{"formula": "ordered SnW0.5Mo0.5Se4", "sg": "Imm2", "case": "uniaxial strain ε = +2.4% along [001]", "xc": "r2SCAN+rVV10", "longest Mo–X distance (X = first-shell neighbor) [Å]": 2.635, "strain averaged over the two transverse directions [%]": -0.627}
{"formula": "ordered W0.5Mo0.5GeSi", "sg": "Cm", "case": "(010) biaxial strain, ε = -1%", "xc": "GGA-PBE", "longest Mo–X distance (X = first-shell neighbor) [Å]": 2.728, "lattice strain Δd/d0 of the (010) planes [%]": 0.548}
{"formula": "ordered W0.5Mo0.5N", "sg": "Cc", "case": "(010) biaxial strain, ε = +0.5%", "xc": "r²SCAN", "longest Mo–X distance (X = first-shell neighbor) [Å]": 2.264, "lattice strain Δd/d0 of the (010) planes [%]": -0.426}
{"formula": "Mo4As3P", "sg": "C2", "case": "+0.5% biaxial strain in the (100) plane", "xc": "LDA", "longest Mo–X distance (X = first-shell neighbor) [Å]": 2.559, "lattice strain Δd/d0 of the (100) planes [%]": -0.281}
{"formula": "GeMoSi", "sg": "Cmcm", "case": "(010) biaxial strain, ε = +1%", "xc": "GGA-PBE", "longest Mo–X distance (X = first-shell neighbor) [Å]": 2.740, "lattice strain Δd/d0 of the (010) planes [%]": -0.401}
{"formula": "MoO5W", "sg": "Amm2", "case": "(100) biaxial strain, ε = -1.5%", "xc": "GGA-PBE", "longest Mo–X distance (X = first-shell neighbor) [Å]": 2.174, "lattice strain Δd/d0 of the (100) planes [%]": 0.178}
{"formula": "ZrMoO5", "sg": "Pm", "case": "-1% biaxial strain in the (010) plane", "xc": "GGA-PBE", "longest Mo–X distance (X = first-shell neighbor) [Å]": 2.187, "lattice strain Δd/d0 of the (010) planes [%]": 0.179}
{"formula": "Mo2ReS8V", "sg": "Pmm2", "case": "(010) biaxial strain, ε = +2.4%", "xc": "r2SCAN+D3(BJ)", "longest Mo–X distance (X = first-shell neighbor) [Å]": 2.427, "lattice strain Δd/d0 of the (010) planes [%]": -0.367}
{"formula": "TaMo5", "sg": "Cmmm", "case": "+2% biaxial strain in the (001) plane", "xc": "GGA-PBE", "longest Mo–X distance (X = first-shell neighbor) [Å]": 3.277, "lattice strain Δd/d0 of the (001) planes [%]": -1.297}
{"formula": "ordered W0.5Mo0.5O3", "sg": "Pm", "case": "(001) biaxial strain, ε = +1%", "xc": "rev-vdW-DF2", "longest Mo–X distance (X = first-shell neighbor) [Å]": 2.141, "lattice strain Δd/d0 of the (001) planes [%]": -1.505}
{"formula": "CoMoTi", "sg": "Ima2", "case": "(100) biaxial strain, ε = +1.2%", "xc": "GGA-PBEsol", "longest Mo–X distance (X = first-shell neighbor) [Å]": 3.163, "lattice strain Δd/d0 of the (100) planes [%]": -1.007}
{"formula": "MoReS3Se", "sg": "Pmm2", "case": "-1.6% uniaxial strain along [010]", "xc": "rev-vdW-DF2", "longest Mo–X distance (X = first-shell neighbor) [Å]": 2.542, "strain averaged over the two transverse directions [%]": 0.199}